Simulation summary

| formula | system | theory | remark | bond length Xe-Si (to the surface) [Å] | height above the adsorbate-free surface's top heavy atom [Å] |
|---|---|---|---|---|---|
| bare β-Si3N4(0001) | Xe atom (bonded to Si of the surface) of reacted XeF2 (split into Xe (on Si) and 2 × F (on Si)), coverage 0.67 per nm² | r²SCAN+rVV10 | the surface is metastable, as it has a lower form; other products may be lower | 2.86 | 2.1 |